AM05 gives Li2HOCl (space group Pnma) a calculated E_gap of 5.4 eV. PBEsol predicts that ScInAlN3 (space group Imm2) (-1.5% uniaxial strain along [001], other dimensions held) has a calculated E_gap of 2.0 eV. PBEsol predicts that lithium lead nitride (LiPbN) (space group P4₂/mmc, No. 131) has a lattice parameter a of 3.824 Å, a unit cell dimension c of 6.803 Å, a crystal density of 7.615 g/cm3 and an average nearest-neighbor distance of 2.128 Å. PBEsol predicts that BiIn3O6 (space group R3) (+1% biaxial strain in the (11-20) plane) has an atomic volume of 14 Å³/atom. LAK predicts that manganese antimonide (Mn₂Sb) (space group P4/nmm, No. 129) (spins antiparallel between neighbouring (110) planes) has a DOS near EF (about ±0.2 eV) of 0.403 states/eV per atom, a spin polarisation of the electronic states near the Fermi level of 66.82 % and a largest atomic spin magnetic moment of 3.841 μ_B. When Mn2Sb (Cu2Sb type, P4/nmm) is measured, the ordered moment is 2.1 μB (for Mn, Mn1 site, antiparallel to Mn2). PBE+U gives dysprosium cobalt nickel oxide (DyCo₃Ni₄O₁₂) (space group Im3̄, No. 204) an atomic volume of 10 Å³/atom. r2SCAN gives WMo2Al (space group Ama2) (+2.4% uniaxial strain along [001], other dimensions held) an average nearest-neighbor distance of 2.563 Å, a distance from aluminum to the closest atom in its first coordination shell of 2.766 Å and a longest center-to-vertex distance in the Al coordination polyhedron of 2.838 Å. LDA gives galena (PbS) (space group Fm-3m) (+0.5% biaxial strain in the (001) plane) an E_strain of 0.684 meV/atom and an average in-plane stress (σxx + σyy)/2 (tensile > 0) of 0.869 GPa. PBE predicts that HfZrSn3S5Se5 (space group P3m1) has a calculated E_gap of 0.4 eV. PBE predicts that BaO₆SrTiZr (space group F4̄3m, No. 216) has an atomic volume of 14 Å³/atom. PBEsol gives cubic perovskite BaO₃Sn (+1% biaxial strain parallel to (111)) a lattice parameter a of 4.143 Å, a crystal density of 7.103 g/cm3, an average nearest-neighbor distance of 2.240 Å, a distance from tin to the closest atom in its first coordination shell of 2.071 Å, a longest center-to-vertex distance in the Sn coordination polyhedron of 2.071 Å and a strain along the (111) plane normal of -0.601 %. As measured, unstrained BaO3Sn (cubic, Pm-3m) has a = 4.117 Å and a density of 7.24 g/cm³ (298 K). MACE-MPA-0 (machine-learned potential) predicts that LaYAl2O6 (space group P4/mmm) has a GH of 123.3 GPa, a Young's modulus (Voigt–Reuss–Hill average) of 305.2 GPa, a c11 of 333.6 GPa, a c12 of 126.9 GPa, a c13 of 122.0 GPa and a c33 of 338.5 GPa. PET-MAD-S 1.6 (machine-learned potential) gives CHfNTi (space group R3m, No. 160) (uniaxial [112̄0] strain of +1%) an atomic volume of 11 Å³/atom. PBEsol gives AsBaNiO₆Sr (space group F4̄3m, No. 216) (uniaxial [001] strain of +3%) (remark: doubtful) a DOS near EF (about ±0.2 eV) of 0.445 states/eV per atom. PET-OMAD-S (machine-learned potential) predicts that N₈Si₃Zr₃ (space group R3, No. 146) (ε_biax = +2.4% in the (0001) plane, all other strains zero) has an E_strain of 12.08 meV/atom and an average in-plane stress (σxx + σyy)/2 (tensile > 0) of 6.692 GPa. LAK gives GeO₄Zn₃ (space group R3m, No. 160) a calculated smallest direct gap of 1.248 eV.